Computed values

Calculations on IrSi₂ (Cmce) with DFT (r2SCAN) yield a density of 9.37 g/cm³, an energy above competing phases of 69 meV/atom, a cohesive energy of 6.00 eV/atom and a states at Fermi level of 0.15 per eV per atom.
With DFT (PBE), we obtain for Al₂PtCa (Cmcm) a density of 5.97 g/cm³, an energy above competing phases of -24 meV/atom, a cohesive energy of 4.43 eV/atom and a states at Fermi level of 0.41 per eV per atom.